First-principles data

| Compound | Space group | System | Theory | Result |
|---|---|---|---|---|
| BiY$_{2}$As | R$\bar{3}$m | - | r2SCAN meta-GGA | magnetic moment 0.0 μB/atom |
| BiSm$_{3}$N | Pm$\bar{3}$m | U: 5, valence: 3 | r²SCAN+U, with Sm³⁺ and U = 5 eV | position of the highest filled 4f level by r2SCAN+U -5.0 eV; position of the lowest empty 4f level by r2SCAN+U 0.2 eV |